the BaSe<sub>3</sub>(100)/hexagonal CdS(11-20) interface, lattice match 3 was studied in r²SCAN+rVV10 with HSE06 band edges, where its valence band offset E<sub>v</sub>(BaSe<sub>3</sub>) − E<sub>v</sub>(CdS) equals 0.468 eV and its conduction band offset E<sub>c</sub>(BaSe<sub>3</sub>) − E<sub>c</sub>(CdS) equals 0.135 eV.
Within r²SCAN+rVV10, P42/nmc ZrO2(101) on I41/a CaZnF4(112), fit 2 is found to have a work of separation of 2.06 J m-2, a shortest distance across the interface of 1.91 angstrom and a potential step due to the interface dipole of -0.456 eV.
In0.9375Al0.0625P/In0.5625Ga0.4375As on InP(001) was studied in HSE06 + spin-orbit coupling, where its conduction band offset E<sub>c</sub>(In<sub>0.5625</sub>Ga<sub>0.4375</sub>As) − E<sub>c</sub>(In<sub>0.9375</sub>Al<sub>0.0625</sub>P) equals -0.413 eV, its valence band offset E<sub>v</sub>(In<sub>0.9375</sub>Al<sub>0.0625</sub>P) − E<sub>v</sub>(In<sub>0.5625</sub>Ga<sub>0.4375</sub>As) equals -0.469 eV, its calculated band gap of In<sub>0.9375</sub>Al<sub>0.0625</sub>P equals 1.48 eV and its calculated band gap of In<sub>0.5625</sub>Ga<sub>0.4375</sub>As equals 0.601 eV.
Within r²SCAN+rVV10 with HSE06 band edges, the interface between Pd(001) and TiO<sub>2</sub>(001) (anatase type) is found to have a Schottky barrier Φ<sub>n</sub> of 0.646 eV. Measurements on Pd on TiO2 find a Schottky barrier for electrons of 0.67 eV (initial value in air, before hydrogen exposure).
Within r²SCAN+rVV10 with HSE06 band edges, the Ag<sub>2</sub>SiS<sub>3</sub>(001)/RuSi(100) interface is found to have a valence band offset E<sub>v</sub>(Ag<sub>2</sub>SiS<sub>3</sub>) − E<sub>v</sub>(RuSi) of -0.916 eV and a conduction band offset E<sub>c</sub>(Ag<sub>2</sub>SiS<sub>3</sub>) − E<sub>c</sub>(RuSi) of 0.895 eV.
Within HSE06 + spin-orbit coupling, the interface of In<sub>0.9375</sub>Al<sub>0.0625</sub>As<sub>0.875</sub>Sb<sub>0.125</sub> with In<sub>0.5625</sub>Al<sub>0.3125</sub>Ga<sub>0.125</sub>As<sub>0.75</sub>Sb<sub>0.25</sub> (substrate: GaSb(001)) is found to have a conduction band offset E<sub>c</sub>(In<sub>0.5625</sub>Al<sub>0.3125</sub>Ga<sub>0.125</sub>As<sub>0.75</sub>Sb<sub>0.25</sub>) − E<sub>c</sub>(In<sub>0.9375</sub>Al<sub>0.0625</sub>As<sub>0.875</sub>Sb<sub>0.125</sub>) of 0.402 eV, a valence band offset E<sub>v</sub>(In<sub>0.9375</sub>Al<sub>0.0625</sub>As<sub>0.875</sub>Sb<sub>0.125</sub>) − E<sub>v</sub>(In<sub>0.5625</sub>Al<sub>0.3125</sub>Ga<sub>0.125</sub>As<sub>0.75</sub>Sb<sub>0.25</sub>) of -0.0193 eV, a calculated band gap of In<sub>0.9375</sub>Al<sub>0.0625</sub>As<sub>0.875</sub>Sb<sub>0.125</sub> of 0.250 eV and a calculated band gap of In<sub>0.5625</sub>Al<sub>0.3125</sub>Ga<sub>0.125</sub>As<sub>0.75</sub>Sb<sub>0.25</sub> of 0.633 eV.
Within r²SCAN+rVV10, Im-3m Nb(110) on P-3m1 CaMg2As2(10-11) (remark: this method failed a lab check: work of separation) is found to have a work of separation of 1.44 J m-2.
Within r²SCAN+rVV10, a film of BaI<sub>2</sub>(100) on NaF(100) is found to have a work of separation of 0.135 J m-2, a shortest distance across the interface of 3.19 angstrom and a potential step due to the interface dipole of 0.410 eV.
monolayer SnS2 on NbSe2 was studied in r²SCAN+rVV10 with HSE06 band edges (remark: this method failed a lab check: a barrier's change between two contacts, against spectra), where its Schottky barrier Φ<sub>n</sub> equals 0.763 eV and its Schottky barrier Φ<sub>p</sub> equals 1.70 eV.
Within r²SCAN+rVV10 with HSE06 band edges, the interface between Pd(111) and HfO<sub>2</sub>(110) (polar orthorhombic hafnia type) is found to have a Schottky barrier Φ<sub>n</sub> of 3.46 eV.
Within r2SCAN, the interface between Ir and InAlAs<sub>2</sub>(001) is found to have a γ<sub>int</sub> of 0.723 J m-2.
Within r²SCAN+rVV10 with HSE06 band edges, the TiO<sub>2</sub>(110) (P4<sub>2</sub>/mnm)/BiF<sub>3</sub>(010) interface is found to have a valence band offset E<sub>v</sub>(TiO<sub>2</sub>) − E<sub>v</sub>(BiF<sub>3</sub>) of 1.91 eV.
Within r²SCAN+rVV10, a two-layer VIrTe<sub>4</sub> slab (remark: this method failed a lab check: work of separation) is found to have a work of separation of 0.416 J m-2.
the V<sub>2</sub>AlC(0001)/LiBr(100) interface was studied in r²SCAN+rVV10 with HSE06 band edges (remark: this method failed a lab check: a barrier's change between two metals on one substrate), where its Schottky barrier Φ<sub>n</sub> equals 1.64 eV and its Schottky barrier Φ<sub>p</sub> equals 4.49 eV.
the CuInS<sub>2</sub>(101)/ZnTe(110) interface was studied in r²SCAN+rVV10 with HSE06 band edges, where its valence band offset E<sub>v</sub>(CuInS<sub>2</sub>) − E<sub>v</sub>(ZnTe) equals -0.199 eV and its conduction band offset E<sub>c</sub>(CuInS<sub>2</sub>) − E<sub>c</sub>(ZnTe) equals -1.04 eV.
the ZnTe(111)B/CaI<sub>2</sub>(0001) interface was studied in r²SCAN+rVV10 with HSE06 band edges, where its valence band offset E<sub>v</sub>(ZnTe) − E<sub>v</sub>(CaI<sub>2</sub>) equals 2.19 eV and its conduction band offset E<sub>c</sub>(ZnTe) − E<sub>c</sub>(CaI<sub>2</sub>) equals -0.0553 eV.